Computed values

Task: estimate the hybrid DFT (HSE06) result for the (100) surface of ScRu2Ga2 [P4/mbm] (10.6 Å film).
Answer: DOS within ~0.2 eV of EF 0.284 states/eV per atom

Task: estimate the WC result for CsAuZnTe2 [Cmme].
Answer: ΔEf -0.50 eV per atom

Task: estimate the HSE06+D3 result for an ultrathin sheet of Cl4 Li1 Tl1 [#12] (3-layer).
Answer: calculated lowest direct bandgap 3.502 eV

Q: What does DSH give for an Au atom occupying an Ag lattice site in Ag1 F6 K1 [#166] (1-in-4 replacement)?
A: The calculated widest band gap in the vicinity of the Fermi level is 5.657 eV and the calculated energy separation between the highest filled and lowest empty states is 5.657 eV.